When the etch step *HfCl2 + *O + HF(g) + H2O(g) → *HfCl2-F + *O-H + H2O(g) (HF splitting its H-F bond over HfCl2 and O, with H2O as the proton's relay) on chlorinated monoclinic HfO2(-111), with 2.3 terminal Cl and 6.9 bridging Cl per nm² (at a site where one Hf atom starts bonded to O at 1.98, O at 2.03, O at 2.06, O at 2.17, O at 2.31, Cl at 2.42, Cl at 2.73 Å, 1.31 nm² cell) is calculated with r²SCAN+rVV10 (remark: includes the strain of a crowded layer), the Hf-F distance of the newly formed bond in the product is 1.92 angstrom and the O-H distance of the newly formed bond in the product is 1.03 angstrom.